| formula | space group | case | method | result |
|---|---|---|---|---|
| NaLi7O4 | P-43m | +1.5% shear strain between [110] and [001] | PBE+D3 | calculated band gap 4.44 eV |
| Ta2LuYO8 | #3 | +1% biaxial strain in the (001) plane | PBEsol | volume 12.0 Å³/atom |